Calculated properties

rhombohedral CeH6La (R-3m), -2.4% (11-20) biaxial strain by DFT-PBEsol => atomic volume 9.7 A^3/atom
Sc2AlN3 (P-3m1) by DFT-PBEsol => atomic volume 10.2 A^3/atom
TiVO4 (Pmn21) by PET-OMat-S (machine-learned potential) => atomic volume 11.7 A^3/atom
4H-BaMn2O6Sr, +3% (0001) biaxial strain by CHGNet 0.3.0 (machine-learned potential) (remark: not the ground state) => atomic volume 13.5 A^3/atom